- a free-standing (101) film of 6 cation layers cut from tetragonal (P42/nmc) ZrO2, indexed on a 3.6 × 3.6 × 5.2 Å cell, bare, doped with 1 Zn for Zr and 1 O vacancy per 45 Å² cell, dopants in the outermost cation layer: r²SCAN on r²SCAN+rVV10 geometries (remark: not checked against measurements; the doped film is only metastable) solution energy (taking up wurtzite ZnO and giving off monoclinic ZrO2) 0.344 eV per Zn, change on doping in the vacuum-level step (face near the dopants minus far face) 0.01 eV